Q: What does r2SCAN give for the (001) face of monoclinic BaPdIn (No. 12) (slab thickness = 17.1 Å)?
A: The surface energy is 0.5 J/m2.

Q: What does HSE06 give for the (100) surface of CsHO (Pnma) (6.6 Å film)?
A: The surface energy is 0.2 J/m2.

Task: estimate the HSE06 result for the (100) face of tetragonal CdHg4Se2Te3 (No. 119) (slab thickness = 4.5 Å) (remark: doubtful: it includes the strain energy of another functional's geometry).
Answer: surface energy 0.1 J/m2

Task: estimate the r2SCAN result for the (110) face of bcc Fe (No. 229) (slab thickness = 5.9 Å).
Answer: surface energy 2.5 J/m2
When Fe (α (bcc), Im-3m) is measured, the mean surface energy is 2.2 J/m².

Task: estimate the HSE06 result for the (0001) face of hexagonal TaSn2 (No. 181) (slab thickness = 9.8 Å) (remark: doubtful: it includes the strain energy of another functional's geometry).
Answer: surface energy 1.4 J/m2

Task: estimate the r2SCAN result for the (110) surface of LiTaCoAl (F-43m) (12.5 Å film).
Answer: surface energy 2.4 J/m2

Q: What does BLYP give for the (100) surface of Mo3CrC4 (Imm2) (5.7 Å film) (remark: doubtful: it includes the strain energy of another functional's geometry)?
A: The surface energy is 2.8 J/m2.

Q: What does PBEsol give for the (100) face of tetragonal KFeAs (No. 129) (slab thickness = 9.6 Å)?
A: The surface energy is 0.6 J/m2.

Task: estimate the HSE06 result for the (010) face of monoclinic Ru3Pt2Ag (No. 8) (slab thickness = 5.4 Å) (remark: doubtful: it includes the strain energy of another functional's geometry).
Answer: surface energy 2.1 J/m2

Task: estimate the PBEsol result for the (010) face of monoclinic SnGeTe2 (No. 8) (slab thickness = 10.7 Å).
Answer: surface energy 0.4 J/m2

Task: estimate the PBEsol result for the (10-11) surface of BaMg2P2O8 (P-3) (8.0 Å film).
Answer: surface energy 0.4 J/m2

Q: What does r2SCAN give for the (11-20) face of hexagonal RbLuO2 (No. 194) (slab thickness = 5.1 Å)?
A: The surface energy is 1.2 J/m2.

Q: What does PBEsol give for the (10-10) face of rhombohedral YSc2Pd4In (No. 166) (slab thickness = 6.7 Å)?
A: The surface energy is 1.4 J/m2.

Task: estimate the HSE06 result for the (11-20) face of rhombohedral AuSn2Sb (No. 166) (slab thickness = 8.4 Å) (remark: doubtful: it includes the strain energy of another functional's geometry).
Answer: surface energy 0.5 J/m2

Q: What does r2SCAN+SOC give for the (001) face of orthorhombic HfZr2Rh3 (No. 71) (slab thickness = 14.9 Å) (remark: doubtful: it includes the strain energy of another functional's geometry)?
A: The surface energy is 1.6 J/m2.

Task: estimate the LDA result for the (100) face of monoclinic LaBS3 (No. 11) (slab thickness = 10.0 Å) (remark: doubtful: it includes the strain energy of another functional's geometry).
Answer: surface energy 0.3 J/m2

Task: estimate the r2SCAN+SOC result for the (10-10) surface of Ti2Rh3Cu (P-3m1) (11.1 Å film) (remark: doubtful: it includes the strain energy of another functional's geometry).
Answer: surface energy 2.4 J/m2

Task: estimate the r2SCAN result for the (001) surface of ScGaO3 (C2/c) (10.6 Å film).
Answer: surface energy 1.5 J/m2

Q: What does r2SCAN give for the (101) face of tetragonal Zn2SiO4 (No. 121) (slab thickness = 4.0 Å)?
A: The surface energy is 0.8 J/m2.

Q: What does MS-B86bl give for the (110) surface of WFe2Al (P4/mmm) (16.1 Å film) (remark: doubtful: it includes the strain energy of another functional's geometry)?
A: The surface energy is 2.5 J/m2.

Q: What does LDA give for the (001) face of orthorhombic TlO4Cl (slab thickness = 3.7 Å) (remark: doubtful: it includes the strain energy of another functional's geometry)?
A: The surface energy is 0.2 J/m2.

Task: estimate the BEEF-vdW result for the (11-20) face of trigonal SrLaPt2As2 (No. 164) (slab thickness = 8.6 Å) (remark: doubtful: it includes the strain energy of another functional's geometry).
Answer: surface energy 1.0 J/m2

Q: What does PBEsol give for the (10-10) face of hexagonal Ti6CoSe2 (No. 189) (slab thickness = 5.9 Å)?
A: The surface energy is 1.6 J/m2.

Task: estimate the HSE06 result for the (10-10) surface of TaMoFe4 (P-3m1) (4.0 Å film) (remark: doubtful: it includes the strain energy of another functional's geometry).
Answer: surface energy 2.5 J/m2